Computed values

[r2SCAN+rVV10] WTaSe4 [Cmm2]: density of states within about 0.2 eV of the Fermi level = 0.437 states/eV per atom
[CAM-B3LYP] C16H28CuN2O2 [C2/c] (remark: doubtful: the cells may be in different spin or electronic states, so their differences needn't come from the stated change): calculated band gap = 5.89 eV
[GW (G₀W₀@HSE06)] B4 C1 Cl6 O1 [R3m], external pressure of 1 GPa: calculated band gap = 7.18 eV
[HSE06] Fe7 Pd3 [C2/m], FM ordering (remark: doubtful: it includes the strain energy of another functional's geometry): formation energy = -0.20 eV per atom
[PET-OMAD-S (machine-learned potential)] As4 Li1 Pt3 Sr2 [P-4m2]: shear modulus (Hill average) = 30.64 GPa, Young's modulus (Hill average) = 83.00 GPa, elastic constant C11 = 124.9 GPa, elastic constant C12 = 69.24 GPa, elastic constant C13 = 85.19 GPa, elastic constant C33 = 132.0 GPa
[SevenNet-0+D3(BJ) (machine-learned potential)] LiScPb2O6 [R3]: elastic constant C44 = 44.56 GPa, Poisson's ratio (Hill average) = 0.296, longitudinal speed of sound in a polycrystal = 4.534 km/s, transverse speed of sound in a polycrystal = 2.441 km/s, elastic Debye temperature = 348.3 K
[HSE06] Al2 As3 In4 N3 [P3m1]: density of states within about 0.4 eV of the Fermi level = 0.079 states/eV per atom
[GFN1-xTB (tight binding)] Ga4As3N [Pm-3m]: volume = 17.4 Å³ per atom
[PET-MAD-S 1.6 (machine-learned potential)] Ba1 F1 In1 Te2 [P4/mmm]: formation energy = -1.68 eV per atom
[Stillinger-Weber (force field)] Cd1 Hg2 S1 Se2 [Imm2] (remark: without LO-TO splitting): highest zone-center phonon frequency = 351 cm⁻¹
[r2SCAN] Ge1 Si5 Ta3 [C2]: elastic Debye temperature = 533.2 K
[r2SCAN] Cd2Hg4S5Se [P3m1]: density = 6.612 g/cm³, mean distance to the nearest neighbour = 2.572 Å, lattice constant a = 4.219 Å, lattice constant c = 20.63 Å, mean distance from the Hg site to its 4 nearest neighbours = 2.582 Å
[HSE06] rhombohedral perovskite potassium niobate, -4.5% biaxial strain parallel to (11-20), zero out-of-plane strain: mean electron effective mass = 0.42 electron masses
[PET-MAD-S 1.6 (machine-learned potential)] C2 Ta1 Ti3 Tl2 [P3m1]: lowest optical phonon at the zone centre (negative if imaginary) = 31.23 cm⁻¹
[r2SCAN+D3(BJ)] Hf2Zr2S7Se [P3m1], +2% uniaxial strain along [0001]: mean electron effective mass = 0.68 electron masses
[r2SCAN] Hg3 S1 Te3 Zn1 [Pmm2]: volume = 31.0 Å³ per atom
[PBEsol] La1 O6 Rh2 [P-31m], biaxially strained by -1.2% in the (10-10) plane: volume = 13.0 Å³ per atom
[r2SCAN] Ag1 Bi1 Cu2 F8 [I-4]: volume = 13.3 Å³ per atom
[PET-OMAD-S (machine-learned potential)] Hf4 Rh1 Zr1 [P4/mmm], ε_[001] = -1%, uniaxial: volume = 20.0 Å³ per atom
[MACE-MPA-0 (machine-learned potential)] Ag1 Al4 Co3 [Im-3m]: formation energy = -0.36 eV per atom
[PBEsol] Bi1 Ga1 Se2 [R-3m]: volume = 25.0 Å³ per atom
[vdW-DF-cx] Ag1 Al1 Mg2 Te4 [I-42m]: volume = 32.2 Å³ per atom
[r2SCAN] NiTi2Te4 [C2/m]: density of states within about 0.2 eV of the Fermi level = 0.525 states/eV per atom, shear modulus (Hill average) = 36.48 GPa, Young's modulus (Hill average) = 92.17 GPa, Poisson's ratio (Hill average) = 0.263, longitudinal speed of sound in a polycrystal = 4.068 km/s, transverse speed of sound in a polycrystal = 2.307 km/s
[HSE06] Ca1 S4 W1 [I41/a]: calculated smallest direct gap = 1.742 eV, median energy of the optical transitions = 4.819 eV